Simulation summary

Within r²SCAN+rVV10 on rev-vdW-DF2 geometries, an ordered monolayer of the amine C10H6F17N (R-NH2 → RNH2*, R = 1H,1H,2H,2H-perfluorodecyl) on bare rutile SnO2(110) (3.11 molecules per nm², 2 per cell) (remark: this kind of calculation missed its lab check; sensitive to the slab's thickness; such changes were mostly too negative) is found to have a change in work function on coating (the step in the vacuum level, with no band bending) of -1.43 eV. a ZrO$_2$(100) thin-film capacitor (tetragonal P42/nmc phase, Ru(0001) electrodes, short-circuited) (8 cation planes thick, clamped to the polar phase's lattice, pseudocubic indices, fourfold axis in the plane along the polar phase's long axis, hcp Ru strained to fit the film, abrupt single-domain model, planes counted from an interface, mean of both sides) was studied in r²SCAN+rVV10 (remark: not checked against measurements; the electrode is strained by up to 5.5%; the film's middle turned polar), where its mean cation Bader charge in cation plane 1 equals 2.50 e, its mean cation Bader charge in cation plane 2 equals 2.68 e, its mean cation Bader charge in cation plane 3 equals 2.68 e and its mean cation Bader charge in cation plane 4 equals 2.68 e.